Calculated properties

At the r2SCAN+rVV10 level, the (013) surface of InGaSnGe2Te [Pmma] shows a WF of 4.5 eV.

At the r²SCAN level, the (100) surface of NdRuSi2 [P21/m] shows a WF of 3.0 eV.